First-principles data

compound, symmetry, functional, remark, result, experimental value
orthorhombic ordered Cd0.5Zn0.5S, "Pmc21, No. 26", r²SCAN, -, electronic permittivity by r2SCAN 5.43, -
tetragonal Li7AsF4, "P4/mmm, No. 123", HSE, -, calculated least direct gap 2.94 eV, -
rhombohedral Sr2FeHfO6, "R-3, No. 148", r2SCAN+U, -, largest atomic moment 3.95 μB; magnetisation 0.37 T; lead of parallel spins over the best other order 32.5 meV per magnetic atom, -
Mg4CdTe5, I-4m2, HSE, -, calculated band gap 2.78 eV, -
ScRh4Al4Si4, I4/mmm, GGA-PBE, -, net magnetic moment 0.00 μB/atom, -
Zr3C2N, Immm, r²SCAN, -, formation energy -1.37 eV/atom, -
AgAlP2Se6, P2/c, r2SCAN+rVV10, -, calculated least direct gap 1.67 eV, -
Sr3Pd4Pt2Zn6, I4/mmm, r2SCAN+rVV10, -, formation energy -0.62 eV/atom, -
triclinic Cs5Ni2Au3O10, "P1, No. 1", r2SCAN+U, -, density 5.17 g/cm³; energy above competing phases 42 meV/atom, -
hexagonal Fe2CuBe3, "P63/mmc, No. 194", GGA-PBE, -, volume 9.5 Å³/atom, -
orthorhombic CsCaThF7, "Amm2, No. 38", "an estimate of Eu²⁺'s light (r2SCAN+U ΔSCF and a learned potential's force constants, scaled to measurement)", -, estimated energy of Eu²⁺'s 5d-4f emission 2.69 eV, -
FeO, P4/nmm, r²SCAN, -, formation energy -1.23 eV/atom, "FeO (wüstite, Fm-3m): formation enthalpy = -272 kJ/mol (298.15 K, actual composition about Fe0.95O)"
orthorhombic YCrS3, "Pnma, No. 62", r²SCAN, -, calculated band gap 0.87 eV, -
AlO(OH), Pmn21, HSE, -, calculated least direct gap 7.87 eV, -
monoclinic Mn5NbO12, "C2/m, No. 12", r²SCAN, the magnetic order is undecided, largest atomic moment 2.65 μB; magnetisation 0.00 T; size of the spin polarisation at Fermi level 0.0 %; lead of parallel spins over the best other order -23 meV per magnetic atom, -
orthorhombic CsSrBi, "Pnma, No. 62", r2SCAN+rVV10, -, volume 45.3 Å³/atom, -
LuCu4Ag, F-43m, r²SCAN, -, calculated band gap 0.00 eV, -
LaLuO3, Pnma, GGA-PBE, -, volume 14.9 Å³/atom, -
rhombohedral SrMg4BeN4, "R-3m, No. 166", "a learned potential, on a structure that the potential relaxed and DFT didn't", -, "volume by a learned potential, on a structure that it relaxed and DFT didn't 13.33 Å³ per atom; formation energy by a learned potential, on a structure that it relaxed and DFT didn't -0.889 eV per atom; energy above rivals by a learned potential, on a structure that it relaxed and DFT didn't 76 meV per atom", -
orthorhombic NiCrO4, "Cmcm, No. 63", r²SCAN, -, net magnetic moment 0.00 μB/atom, -
hexagonal Ba3TiS5, "P63/mcm, No. 193", r2SCAN+rVV10, -, largest atomic moment 0.09 μB; magnetisation 0.01 T; size of the spin polarisation at Fermi level 7 %; lead of parallel spins over the best other order 6 meV per magnetic atom, -
tetragonal LaOs2Be2C, "P4/mmm, No. 123", r²SCAN, -, formation energy -0.20 eV/atom, -
hexagonal K3Bi, "P63/mmc, No. 194", r2SCAN+rVV10, -, shear modulus 7 GPa; Young's modulus 18 GPa, -
cubic KBiF6, "Fm-3m, No. 225", PBE0, -, net magnetic moment 0.00 μB/atom, -
monoclinic HgB2S4, "P21/c, No. 14", HSE, -, calculated least direct gap 3.14 eV, -
KNaBiAs, P21/c, r2SCAN+rVV10, -, formation energy -0.45 eV/atom, -
tetragonal AgV2Se4, "I41/amd, No. 141", r2SCAN+rVV10, -, density 5.78 g/cm³; energy above competing phases 61 meV/atom; cohesive energy 4.11 eV/atom; states at Fermi level 0.50 per eV per atom, -
hexagonal MnS, "P63/mmc, No. 194", r2SCAN+rVV10, -, density 4.31 g/cm³; energy above competing phases -70 meV/atom; cohesive energy 4.38 eV/atom, "MnS (Fm-3m): cohesive energy = 773.7 kJ/mol, or 4.009 eV per atom (298 K); MnS (alabandite, Fm-3m): density = 4.05 g/cm³ (given as specific gravity, natural mineral)"
Sr3(BO3)P, P63/mmc, HSE, -, calculated least direct gap 3.16 eV, -
rhombohedral Y3Fe8Al, "R3m, No. 160", r²SCAN, -, formation energy -0.05 eV/atom, -
hexagonal BaFeO3, "P63mc, No. 186", r2SCAN+U, -, calculated least direct gap 0.78 eV, -
LuSb2O4Br, P4/mmm, r²SCAN, -, formation energy -2.12 eV/atom, -